Computed values

1. Pb (space group Fm-3m): rev-vdW-DF2 average DOS within approximately ±0.2 eV of the Fermi level 0.520 states/eV per atom, avg. Fermi velocity vF 13.85 10⁵ m/s
2. B2 ruthenium aluminide (space group Pm-3m, No. 221): PBE average DOS within approximately ±0.2 eV of the Fermi level 0.805 states/eV per atom, avg. Fermi velocity vF 5.485 10⁵ m/s, orientationally averaged unscreened plasma frequency 7.684 eV, mean ρ0 × λ over crystal directions 5.623 10⁻¹⁶ Ω m²
3. NiCo2SiGe (space group P3m1), +6.75% shear strain between [11-20] and [0001]: PBEsol average DOS within approximately ±0.2 eV of the Fermi level 0.761 states/eV per atom, elastic strain energy 11.81 meV atom⁻¹, shear stress τ 4.670 GPa
4. CsCl-type LuHg (space group Pm-3m, No. 221): PBE average DOS within approximately ±0.2 eV of the Fermi level 0.684 states/eV per atom, avg. Fermi velocity vF 5.390 10⁵ m/s, Voigt–Reuss–Hill shear modulus 28.67 GPa, polycrystalline Young's modulus (Hill) 75.77 GPa, C11 93.42 GPa, C12 59.37 GPa